Calculated properties

| Crystal | Space group | Functional | E_form [eV atom⁻¹] |
|---|---|---|---|
| intermetallic Na₃SrPd | Cmcm | r2SCAN+rVV10 | -0.20 |